Simulation summary

- PbSn3Br8 (R-3m): r²SCAN+rVV10 Pb 6s orbital occupancy per atom 2.0, VBM-referenced center of mass of the occupied Pb 6s partial DOS -6.97 eV, Pb 6p orbital occupancy per atom 1.4, Sn 5s orbital occupancy per atom 2.0, VBM-referenced center of mass of the occupied Sn 5s partial DOS -4.95 eV, Sn 5p orbital occupancy per atom 1.4
- ZnGa5Al2 (P-1): r2SCAN Zn 3d orbital occupancy per atom 9.9, occupied Zn 3d band center relative to the Fermi level -7.85 eV, Ga 4s orbital occupancy per atom 1.2, occupied Ga 4s band center relative to the Fermi level -5.59 eV, Ga 4p orbital occupancy per atom 2.0, occupied Ga 4p band center relative to the Fermi level -4.55 eV
- Ca2Co5Ge4 (Fmmm): r2SCAN Co 3d orbital occupancy per atom 8.0, occupied Co 3d band center relative to the Fermi level -1.96 eV, Ge 4s orbital occupancy per atom 1.5, occupied Ge 4s band center relative to the Fermi level -9.33 eV, Ge 4p orbital occupancy per atom 3.2, occupied Ge 4p band center relative to the Fermi level -3.66 eV
- C9H24Ga2N2 (P2/c): r²SCAN+rVV10 Ga 4p orbital occupancy per atom 1.3, VBM-referenced center of mass of the occupied Ga 4p partial DOS -2.01 eV, C 2p orbital occupancy per atom 3.3, VBM-referenced center of mass of the occupied C 2p partial DOS -3.57 eV
- La4Zn3O9 (Pnma): r2SCAN O 2p orbital occupancy per atom 5.0, VBM-referenced center of mass of the occupied O 2p partial DOS -3.44 eV
- ZnIn5S8 (F-43m): r2SCAN Zn 3d orbital occupancy per atom 10, occupied Zn 3d band center relative to the Fermi level -8.50 eV, In 5s orbital occupancy per atom 1.0, occupied In 5s band center relative to the Fermi level -7.70 eV, In 5p orbital occupancy per atom 1.5, S 3p orbital occupancy per atom 4.7
- La3GaSn6 (Cmmm): r2SCAN Ga 4p orbital occupancy per atom 1.7, occupied Ga 4p band center relative to the Fermi level -2.73 eV, Sn 5s orbital occupancy per atom 1.4, occupied Sn 5s band center relative to the Fermi level -6.97 eV, Sn 5p orbital occupancy per atom 2.5, occupied Sn 5p band center relative to the Fermi level -2.19 eV
- C10H10BCl3CuF4N2S2 (P-1): r²SCAN+rVV10 N 2p orbital occupancy per atom 3.3, VBM-referenced center of mass of the occupied N 2p partial DOS -6.99 eV, H 1s orbital occupancy per atom 0.6, VBM-referenced center of mass of the occupied H 1s partial DOS -6.82 eV, Cu 3d orbital occupancy per atom 9.4, VBM-referenced center of mass of the occupied Cu 3d partial DOS -1.96 eV
- YBiWO6 (P-31c): r2SCAN W 5d orbital occupancy per atom 3.0, VBM-referenced center of mass of the occupied W 5d partial DOS -5.12 eV, O 2p orbital occupancy per atom 4.9, VBM-referenced center of mass of the occupied O 2p partial DOS -3.18 eV
- La3Ni2RhSn3 (P-62m): r2SCAN Rh 4d orbital occupancy per atom 8.4, occupied Rh 4d band center relative to the Fermi level -2.31 eV, Sn 5s orbital occupancy per atom 1.3, occupied Sn 5s band center relative to the Fermi level -7.47 eV, Sn 5p orbital occupancy per atom 2.8, occupied Sn 5p band center relative to the Fermi level -2.48 eV
- C4H14Cl4N2Sn (P2_1/c): r²SCAN+rVV10 Sn 5p orbital occupancy per atom 1.2, VBM-referenced center of mass of the occupied Sn 5p partial DOS -2.86 eV, C 2p orbital occupancy per atom 3.2, VBM-referenced center of mass of the occupied C 2p partial DOS -4.00 eV, Cl 3p orbital occupancy per atom 5.5, VBM-referenced center of mass of the occupied Cl 3p partial DOS -1.00 eV
- SrPdCuSb2 (P4/nmm): r2SCAN Pd 4d orbital occupancy per atom 9.4, occupied Pd 4d band center relative to the Fermi level -3.13 eV, Cu 3d orbital occupancy per atom 9.8, occupied Cu 3d band center relative to the Fermi level -3.44 eV, Sb 5s orbital occupancy per atom 1.7, occupied Sb 5s band center relative to the Fermi level -9.64 eV
- KAc2CuO5 (P4/mbm): r2SCAN K 3p orbital occupancy per atom 5.9, VBM-referenced center of mass of the occupied K 3p partial DOS -12.56 eV, Cu 3d orbital occupancy per atom 9.0, VBM-referenced center of mass of the occupied Cu 3d partial DOS -3.39 eV, Ac 6d orbital occupancy per atom 1.1, VBM-referenced center of mass of the occupied Ac 6d partial DOS -2.18 eV
- VRhPd (I4mm): r2SCAN V 3d orbital occupancy per atom 3.8, occupied V 3d band center relative to the Fermi level -2.24 eV, Rh 4d orbital occupancy per atom 8.3, occupied Rh 4d band center relative to the Fermi level -2.96 eV, Pd 4d orbital occupancy per atom 9.2, occupied Pd 4d band center relative to the Fermi level -3.46 eV
- Cs2PuTa3O12 (R-3m): r²SCAN+U Ta 5d orbital occupancy per atom 2.3, VBM-referenced center of mass of the occupied Ta 5d partial DOS -3.47 eV, O 2p orbital occupancy per atom 4.8, VBM-referenced center of mass of the occupied O 2p partial DOS -2.24 eV
- CsLu(SeO4)2 (P-3): r2SCAN Se 4p orbital occupancy per atom 1.4, VBM-referenced center of mass of the occupied Se 4p partial DOS -5.10 eV, O 2p orbital occupancy per atom 4.9, VBM-referenced center of mass of the occupied O 2p partial DOS -1.87 eV
- antiperovskite Mn3ZnN: r2SCAN Mn 3d orbital occupancy per atom 5.6, occupied Mn 3d band center relative to the Fermi level -3.10 eV, Zn 3d orbital occupancy per atom 10, occupied Zn 3d band center relative to the Fermi level -7.59 eV, N 2p orbital occupancy per atom 4.4, occupied N 2p band center relative to the Fermi level -6.59 eV
- Ba2RuO2Se2 (C2/m): r2SCAN Ba 5p orbital occupancy per atom 5.9, VBM-referenced center of mass of the occupied Ba 5p partial DOS -11.91 eV, Ru 4d orbital occupancy per atom 6.4, VBM-referenced center of mass of the occupied Ru 4d partial DOS -2.68 eV, O 2p orbital occupancy per atom 5.1, VBM-referenced center of mass of the occupied O 2p partial DOS -2.92 eV
- ordered RbZnAs0.5P0.5 (P-6m2): r²SCAN+rVV10 Rb 4p orbital occupancy per atom 6.0, VBM-referenced center of mass of the occupied Rb 4p partial DOS -12.09 eV, Zn 3d orbital occupancy per atom 10, VBM-referenced center of mass of the occupied Zn 3d partial DOS -7.21 eV, As 4s orbital occupancy per atom 1.8, VBM-referenced center of mass of the occupied As 4s partial DOS -10.49 eV
- Zr15N16 (P-1): r2SCAN Zr 4d orbital occupancy per atom 2.4, occupied Zr 4d band center relative to the Fermi level -4.30 eV, N 2p orbital occupancy per atom 4.1, occupied N 2p band center relative to the Fermi level -4.98 eV
- Ba3CoO4 (C2/c): r²SCAN+U Ba 5p orbital occupancy per atom 5.9, VBM-referenced center of mass of the occupied Ba 5p partial DOS -11.53 eV, Co 3d orbital occupancy per atom 7.2, VBM-referenced center of mass of the occupied Co 3d partial DOS -3.15 eV, O 2p orbital occupancy per atom 5.3, VBM-referenced center of mass of the occupied O 2p partial DOS -1.96 eV
- YPtZnGe2 (I-4m2): r2SCAN Y 4d orbital occupancy per atom 2.2, occupied Y 4d band center relative to the Fermi level -2.90 eV, Pt 5d orbital occupancy per atom 9.1, occupied Pt 5d band center relative to the Fermi level -4.06 eV, Zn 3d orbital occupancy per atom 9.9, occupied Zn 3d band center relative to the Fermi level -8.16 eV
- CaMg2Cu (P4/nmm): r2SCAN Cu 3d orbital occupancy per atom 9.9, occupied Cu 3d band center relative to the Fermi level -3.03 eV
- Ag3Zn2Ga3 (P-1): r2SCAN Ga 4p orbital occupancy per atom 2.6, occupied Ga 4p band center relative to the Fermi level -3.69 eV